## CuInCl₄ (I-4)
DFT (r2SCAN) results
V/N: 27 Å3/atom

## SrRhZn (Imma)
PET-OMat-S (machine-learned potential) results
remark: without LO-TO splitting
maximum zone-center phonon frequency (no LO-TO splitting): 171 cm^-1

## ScInN2 (Pmmn), at 6 GPa
HLE17 results
calculated smallest valence-to-conduction band gap at the same k-point: 2.222 eV

## Ba₅AsP₇ (Cm)
DFT (r2SCAN) results
average distance from the Ba site to its first coordination shell: 3.392 angstrom

## NaLaO2 (R3m)
hybrid DFT (HSE06) results
calculated smallest valence-to-conduction band gap at the same k-point: 5.450 eV

## ordered LiMg₀.₅Cd₀.₅Sb (P-4m2)
hybrid DFT (HSE06) results
calculated smallest valence-to-conduction band gap at the same k-point: 1.619 eV

## Al₂B (P-3m1), at the lattice parameters of Al₂C
BEEF-vdW results
softest optical mode frequency at q = 0 (negative if unstable): 275.6 cm^-1

## WTiSn₂S₈ (C2/m)
DFT (r2SCAN) results
a-axis length: 12.50 angstrom
b-axis length: 7.463 angstrom
lattice constant c: 6.917 angstrom
theoretical density: 4.469 g cm⁻³
average nearest-neighbor distance: 2.448 angstrom
interaxial angle β in the conventional cell: 123.3 degrees

## LuCoBN (P4/nmm), at the lattice parameters of YCoBN
DFT-PBEsol results
ab-plane electron-phonon resistivity at 300 K: 14.00 μΩ·cm
phonon-limited electrical resistivity ρ_c at 300 K: 15.19 μΩ·cm
total EPC strength λ: 0.117
electronic mean free path ℓ at 300 K: 20.56 nm

## BiAlO3 (P4mm), at 10 GPa
DFT-PBEsol results
V/N: 10 Å3/atom

## Ga₆PAs₂Sb₃ (P3m1), at the lattice parameters of In₆PAs₂Sb₃
DFT (r2SCAN) results
average nearest-neighbor distance: 2.657 angstrom
average Ga-site bond length (4 nearest neighbors): 2.731 angstrom

## Cu₂HgBrCl₂I (P1), (001) plane strained biaxially by +0.8%
hybrid DFT (HSE06) results
a-axis length: 5.942 angstrom
b-axis length: 5.994 angstrom
lattice constant c: 6.837 angstrom
theoretical density: 5.002 g cm⁻³
average nearest-neighbor distance: 2.442 angstrom
distance from chlorine to the closest atom in its first coordination shell: 2.326 angstrom

## W2IrRu (Cmmm)
DFT (r2SCAN) results
theoretical density: 18.44 g cm⁻³
average nearest-neighbor distance: 2.755 angstrom
a-axis length: 5.550 angstrom
b-axis length: 7.737 angstrom
lattice constant c: 2.772 angstrom
average Ru-site bond length (12 nearest neighbors): 2.761 angstrom

## Cd₃Cu (P4/mmm)
DFT-PBEsol results
remark: doubtful
electronic DOS in a window of about ±0.2 eV centered on the Fermi energy: 0.349 states/eV per atom
⟨v_F⟩: 10.10 10⁵ m/s

## CaFe₂Al₃ (P4/mmm), sheared by +3.38% between the [110] and [001] axes
DFT-PBEsol results
remark: doubtful: it relaxed to a cell whose proportions differ from the given one's by over 8%
softest optical mode frequency at q = 0 (negative if unstable): 137.6 cm^-1

## HfZrCoNi (Amm2)
r²SCAN+rVV10 results
heat of formation: -0.4 eV atom⁻¹

## ZrNb3C4 (I4/mmm)
r²SCAN+D3(BJ)-ATM results
electronic DOS in a window of about ±0.2 eV centered on the Fermi energy: 0.321 states/eV per atom

## SrGeO₂ (Pmmn)
DFT (r2SCAN) results
V/N: 19 Å3/atom

## MgCdPd₃Si (R3m), uniaxial strain ε = -0.8% along [1-100]
DFT-PBEsol results
softest optical mode frequency at q = 0 (negative if unstable): -41.96 cm^-1

## Hg2Zn2Se3Te (R3m)
DFT-PBEsol results
remark: without LO-TO splitting
maximum zone-center phonon frequency (no LO-TO splitting): 219 cm^-1

## CuPtCd₄ (P4/mmm)
r²SCAN-L results
electronic DOS in a window of about ±0.4 eV centered on the Fermi energy: 0.397 states/eV per atom

## CsNa₂Bi (Fm-3m)
AM05 results
softest optical mode frequency at q = 0 (negative if unstable): 50.58 cm^-1

## ordered ZnSe₀.₅S₀.₂₅Te₀.₂₅ (I-42m)
r²SCAN+D4 results
V/N: 23 Å3/atom

## HfAuAl (F-43m), (001) plane strained biaxially by -0.5%
hybrid DFT (HSE06) results
calculated smallest valence-to-conduction band gap at the same k-point: 1.097 eV

## Pd₆AgAu₃In₂ (Cm)
DFT (r2SCAN) results
heat of formation: -0.4 eV atom⁻¹

## CuLu₃Sb₂Te₂ (P-4m2)
DFT (r2SCAN) results
heat of formation: -0.7 eV atom⁻¹

## Sn₆STe₅ (P-3m1), biaxially strained by -4.5% in the (10-10) plane, cell otherwise fixed
DFT-PBEsol results
strain energy: 48.54 meV per atom
mean biaxial stress (tension positive): -6.474 GPa

## Ta₂VN₃ (P-62c)
DFT (r2SCAN) results
electronic DOS in a window of about ±0.4 eV centered on the Fermi energy: 0.219 states/eV per atom

## BaGaAlSe₄ (P4/nbm)
hybrid DFT (HSE06) results
calculated energy gap: 2.9 eV

## wurtsalt ZnZrN₂ (P3m1), (0001) plane strained biaxially by +1.5%
hybrid DFT (HSE06) results
calculated energy gap: 3.2 eV

## Al₂VAsO₈ (F-43m)
PBEsol+U results
direction-averaged hole mass m_h (harmonic mean): 1.580 m0

## Bi₂VSbO₈ (I-4)
DFT (LDA) results
direction-averaged hole mass m_h (harmonic mean): 1.198 m0